* Ba3Au2In7 [C2/m], neutral B interstitial, 36-atom cell, from the pure elements: HSE06 (remark: doubtful: it includes the strain energy of another functional's geometry) formation enthalpy 2.69 eV
* hafnium germanate (HfGeO4) [P-421m]: rSCAN (remark: doubtful: it includes the strain energy of another functional's geometry) heat of formation -2.81 eV/atom